Calculated properties

Compound; Space group; System; Functional; Remark; Result
Ca2Hg; Pnma; r²SCAN meta-GGA geometry, axes labelled c, a, b from longest to shortest; r²SCAN + SOC; -; specific Sharvin conductance, (111) plane 0.333 ×10¹⁵ S/m²
hydroxylated monoclinic ZrO2(001) surface with a bridging OH density of 7.5 nm⁻²; -; reaction O-H* + ZrCp(NMe2)3 → O-Zr(C5H5)(NMe2)2* + HNMe2 (first ligand exchange), surface supercell of 1.07 nm²; r²SCAN+rVV10; this method missed its lab check on barriers; "energy barrier measured from the adsorbed state 0.11 eV; energy of the transition state above the separated reactants -1.27 eV; activation energy of the reverse reaction starting from the adsorbed products 0.21 eV"